Simulation summary

Formula & System & Method & Remark & Result \\
\hline
the reaction CH3CH2OH* + O* → CH3CH2O* + OH* on Ru(0001) precovered with 9.8 O per nm² & 1.02 nm² cell & harmonic transition-state theory on rev-vdW-DF2 & this method missed its lab check on clean surfaces' barriers; a lower minimum lies just before the saddle & log10 of the forward rate constant in s⁻¹ (200 °C, per site at unit coverages) 10.5; log10 of the forward rate constant in s⁻¹ (300 °C, per site at unit coverages) 10.9; log10 of the forward rate constant in s⁻¹ (400 °C, per site at unit coverages) 11.2 \\
elementary step Rh(acac)(CO)2* → Rh(CH3C(O)CHC(CH2)O)(CO)2* + H* on CO-precovered Rh(111) (3.8 CO/nm²) & 1.57 nm² cell, acac: acetylacetonate & harmonic transition-state theory on r2SCAN+rVV10//rev-vdW-DF2 & the same calculation in rev-vdW-DF2 missed its lab check on clean surfaces' barriers; the slab's lower magnetic state isn't used; may be too fast, as any rise to the separated fragments isn't counted & log10 of the forward rate constant in s⁻¹ (200 °C) 9.0; log10 of the forward rate constant in s⁻¹ (300 °C) 9.6; log10 of the forward rate constant in s⁻¹ (400 °C) 10.0; log10 of the reaction probability per collision from the gas (300 °C, if the layer doesn't block it) 0.0 \\
elementary step CH3CH2OH* → CH3CHOH* + H* on CO-covered Mo(110) with 10.7 preadsorbed CO per nm² & 1.12 nm² cell & harmonic transition-state theory on rev-vdW-DF2 & this method missed its lab check on clean surfaces' barriers & log10 of the forward rate constant in s⁻¹ (200 °C) 1.9; log10 of the forward rate constant in s⁻¹ (300 °C) 3.8; log10 of the forward rate constant in s⁻¹ (400 °C) 5.1; log10 of the reaction probability per collision from the gas (300 °C, if the layer doesn't block it) -10.6 \\
the reaction OCHC(C)CHO* → CHC(C)CHO* + O* on Ir(100) & - & harmonic transition-state theory on optB88-vdW//rev-vdW-DF2 & the same calculation in rev-vdW-DF2 missed its lab check on barriers & log10 of the forward rate constant in s⁻¹ (200 °C) -1.8; log10 of the forward rate constant in s⁻¹ (300 °C) 0.9; log10 of the forward rate constant in s⁻¹ (400 °C) 2.8; log10 of the backward rate constant in s⁻¹ (300 °C, per site at unit coverages) 5.4 \\
reaction RuCl2(CO)3* → RuCl2(CO)2* + CO* on Al-terminated RuAl(100) whose surface already holds 3.7 C2H5 per nm² & 1.07 nm² cell & harmonic transition-state theory on rev-vdW-DF2 & this method missed its lab check on clean surfaces' barriers; the layer rearranges into a higher form than its reference, and a lower one may exist; may be too fast, as any rise to the separated fragments isn't counted & log10 of the forward rate constant in s⁻¹ (200 °C) 2.7; log10 of the forward rate constant in s⁻¹ (300 °C) 4.2; log10 of the forward rate constant in s⁻¹ (400 °C) 5.3 \\